Simulation summary

| Crystal | Space group | Method | Near-Fermi-level density of states (DOS, window half-width ≈ 0.4 eV) [states/eV per atom] |
|---|---|---|---|
| Hf6RhSn2 | P-62m, hexagonal | r2SCAN+rVV10 | 0.725 |